First-principles data

Task: estimate the GGA-PBE result for TiMoIrAg (space group Pmm2).
Answer: electronic DOS in a window of about ±0.2 eV centered on the Fermi energy 0.936 states/eV per atom and average band velocity magnitude at EF 2.856 10⁵ m/s